Calculated properties

crystal	symmetry	system	method	result
LaYNiCu	F-43m	-	optB88-vdW	calculated bandgap 0.00 eV
trigonal Cu2Ru10Ir15Co9	P31m, trigonal	two dopants in close proximity	HSE06	electronic DOS in a window of about ±0.4 eV centered on the Fermi energy 0.677 states/eV per atom; spin polarization P close to the Fermi level -1.43 %; total spin moment per cell 21.74 μ_B; largest atomic spin magnetic moment 2.259 μ_B